Simulation summary

## PdPt2Co3O6(010) surface (C2/m), thickness t = 12.7 Å
DFT-LDA results
remark: doubtful: it includes the strain energy of another functional's geometry
surface energy: 2.20 J/m2

## Ni2GeSi(001) surface (P21/m), thickness t = 11.3 Å
DFT (PBEsol) results
surface energy: 1.66 J/m2

## Pd (palladium), (111) slab, thickness t = 11.2 Å
DFT (PBEsol) results
surface energy: 1.67 J/m2
experimental value: Pd (fcc, Fm-3m): mean surface energy 2.1 J/m²

## MgAg(10-10) surface (R-3m), thickness t = 4.3 Å
PET-OMAD-S (machine-learned potential) results
surface energy: 0.89 J/m2

## W2Mo5(001) surface (C2/m), thickness t = 10.3 Å
DFT (PBEsol) results
surface energy: 3.71 J/m2

## B2 potassium iodide(110) surface, thickness t = 6.1 Å
PET-MAD-S 1.6 (machine-learned potential) results
surface energy: 0.15 J/m2
experimental value: KI (Fm-3m): surface energy 0.139 J/m² ((001) face, extrapolated to 0 K, cleavage or contact angle)

## cubic scandium nitride(110) surface, thickness t = 11.1 Å
vdW-DF2 results
remark: doubtful: it includes the strain energy of another functional's geometry
surface energy: 2.75 J/m2

## MoCo(101) surface (P4/mmm), thickness t = 17.0 Å
r2SCAN meta-GGA results
remark: doubtful: it includes the strain energy of another functional's geometry
surface energy: 2.80 J/m2

## CoNi2Cu2(110) surface (I4/mmm), thickness t = 5.2 Å
DFT (PBEsol) results
surface energy: 2.36 J/m2

## Sc2GaN3(001) surface (I4/mmm), thickness t = 19.7 Å
DFT (PBEsol) results
surface energy: 1.08 J/m2

## ThCl4 (I41/amd), (110) surface, 14.9 Å film
MACE-MPA-0 (machine-learned potential) results
surface energy: 0.16 J/m2

## MgZn3O4(010) surface (Cm), thickness t = 4.9 Å
SevenNet-l3i5 (machine-learned potential) results
surface energy: 1.03 J/m2

## SnGeO4(001) surface (P21/c), thickness t = 7.6 Å
SevenNet-0 (machine-learned potential) results
surface energy: 1.23 J/m2

## PtNiGe2 (Pmc21), (010) surface, 17.9 Å film
DFT (PBE) results
remark: doubtful: it includes the strain energy of another functional's geometry
surface energy: 1.66 J/m2

## CoCuSi2 (Pmn21), (010) surface, 10.4 Å film
rSCAN results
remark: doubtful: it includes the strain energy of another functional's geometry
surface energy: 1.88 J/m2

## GeSi3C3Sn (Cm), (010) surface, 6.9 Å film
DFT (PBE) results
remark: doubtful: it includes the strain energy of another functional's geometry
surface energy: 1.56 J/m2

## MgV2O6 (C2/m), (010) surface, 3.5 Å film
DFT (PBEsol) results
surface energy: 0.38 J/m2

## Cd5S2SeTe2(11-20) surface (R3m), thickness t = 6.5 Å
SevenNet-l3i5 (machine-learned potential) results
surface energy: 0.23 J/m2

## Zr2CSn MAX phase(11-20) surface, thickness t = 8.4 Å
PET-MAD-S 1.6 (machine-learned potential) results
surface energy: 2.08 J/m2

## PdSe2 (Pa-3), (010) surface, 6.3 Å film
optB86b-vdW results
remark: doubtful: it includes the strain energy of another functional's geometry
surface energy: 0.53 J/m2

## B4N2PAs (P3m1), (11-20) surface, 7.4 Å film
SevenNet-0 (machine-learned potential) results
remark: doubtful: the cells may differ in a second way, such as a distortion that only some of them made, so their differences needn't come from the stated change
surface energy: -0.28 J/m2

## SnSiO4(100) surface (P-421m), thickness t = 9.1 Å
PET-OMAD-S (machine-learned potential) results
surface energy: 1.08 J/m2

## Hg3Zn2SeTe4(010) surface (Cm), thickness t = 9.0 Å
DFT (PBE) results
surface energy: 0.13 J/m2

## InSn2 (P21), (100) surface, 8.9 Å film
DFT (PBEsol) results
remark: doubtful: it includes the strain energy of another functional's geometry
surface energy: 0.44 J/m2